r2SCAN gives a dilute Hf solute in theta-TaN (P-6m2) an E_sol(Hf) of -1.84 eV, a hafnium solution energy E_sol at saturation of 0.91 eV and a Hf impurity relaxation volume Ω_rel of 2.2 Å^3.
r2SCAN predicts that the dilute limit of Hf doping in Ti8CN7 (#225) has an E_sol(Hf) of -1.99 eV, a hafnium solution energy E_sol at saturation of 0.32 eV and a Hf impurity relaxation volume Ω_rel of 5.0 Å^3.